Simulation summary

rock-salt titanium nitride in Fm-3m, B_N center, 1 of 16 replaced by rSCAN => density of states within about 0.4 eV of the Fermi level 0.398 states/eV per atom
Ti2BC in P2_1/m, (100) slab, thickness t = 8.7 Å by r2SCAN => work function 3.11 eV
SiGe2C in P-4m2, Ga_Si center, 1 of 8 replaced by PBE => density of states within about 0.4 eV of the Fermi level 0.140 states/eV per atom
Al2AsP in P3m1, V_P^{0} center, 36-atom supercell, elemental reference states by PBE+D3(BJ) (remark: doubtful: it includes the strain energy of another functional's geometry) => formation energy 4.39 eV
PtSb, (10-10) film, thickness: approx. 11 Å by PBE => density of states within about 0.2 eV of the Fermi level 0.459 states/eV per atom
Ti3CN2 in Immm by PBEsol => density of states within about 0.4 eV of the Fermi level 0.335 states/eV per atom
barium orthotitanate (Ba2TiO4) in I4/mmm, (001) slab, thickness t = 6.7 Å by PBE => surface energy 0.34 J/m2
WGeSi in I4mm by PBE => bulk modulus 194 GPa
SnGe2SiO8 in P2, V_O^{0} center (next to 2 Ge and 1 Sn), 24-site supercell by r2SCAN => mean outward shift of the defect site's first shell of neighbours -0.052 Å, largest shift of a host atom 0.169 Å
HgCd2S2Se in Cm by r2SCAN => lattice constant a 14.02 Å, lattice constant b 4.232 Å, lattice constant c 5.968 Å, density 5.892 g/cm³, mean distance to the nearest neighbour 2.565 Å, β of the conventional cell 115.2 °
Pt3S2Se4 in C2/m, (010) slab, thickness t = 16.7 Å by PBEsol => work function 5.19 eV
AlGaSbAs in R3m, (11-20) slab, thickness t = 4.2 Å by r2SCAN+D3(BJ) => computed smallest direct gap 1.874 eV
Ru2PtNi in P3m1 by PET-OMat-S (machine-learned potential) => bulk modulus 249 GPa
Si3Ge2C3 in Fmm2 by WC => formation energy 0.29 eV/atom
tin carbide (SnC) in P6_3mc by HSE03 => computed widest gap near the Fermi level 1.587 eV, computed gap between filled and empty levels 1.587 eV
NiRuSi2 in P2_1, (100) slab, thickness t = 9.1 Å by PBEsol => mean distance to the nearest neighbour 2.335 Å, distance between the film's outermost nuclei 8.063 Å, shortest distance between two atoms 2.296 Å